Simulation summary

| compound | system | functional | remark | principal ⁶⁹Ga hyperfine value (smallest in size) [MHz] | principal ⁶⁹Ga hyperfine value (middle in size) [MHz] | principal ⁶⁹Ga hyperfine value (largest in size) [MHz] |
|---|---|---|---|---|---|---|
| GaN (gallium mononitride) | Rh in an interstitial position, charge +2, spin 1/2, about Cs symmetry, nucleus: Ga with 4 N at 1.93 to 2.01 Å, 4.14 Å from the atom with the most spin, mean of 2 alike | HSE06 | the isotropic part lacks core polarization | 27.5 | 27.6 | 32.9 |